DFT results

[r²SCAN] Ca-Pd-Al compound CaPd2Al3 (space group P6/mmm): lightness (L*) = 83, a* = 3, CIE 1976 b* coordinate = 11, C*ab = 12
[r2SCAN+rVV10] Tl5PuTe4 (space group C2/m): separation of the two highest valence bands in the VBM spin channel = 0.00 eV
[r2SCAN+SOC] FrIn3Br8 (francium indium bromide) (space group P-3m1): hole-band spin splitting = 0.00 meV, VB spin-splitting coefficient α = 0.00 eV Å, spin splitting ΔCB = 0.00 meV, conduction-band spin-splitting coefficient α = 0.00 eV Å
[r2SCAN+rVV10] B1 F4 I1 Sn1 (space group C2/m): Bader partial charge averaged over Sn sites = 1.33 e, Bader partial charge averaged over B sites = 2.52 e, Bader partial charge averaged over I sites = -0.37 e, Bader partial charge averaged over F sites = -0.87 e